DFT results

Q: What does B3LYP-D4/C-PCM with no outer waters give for aqueous [Cd(C10H12N2O8)(H2O)]²⁻ (distorted pentagonal bipyramidal, singlet, ligand bound by 2 amine N and 4 carboxyl O; ligand, in any protonation state: ethylenediaminetetraacetate)?
A: The smallest bond length r(Cd–O) to a ligand carboxyl group is 2.311 Å, the largest distance from Cd to a coordinated carboxyl O atom is 2.402 Å, the shortest bond length from Cd to the ligand's amine N is 2.460 Å, the longest Cd–N_amine bond length is 2.466 Å and the r(Cd–O_water) is 2.448 Å.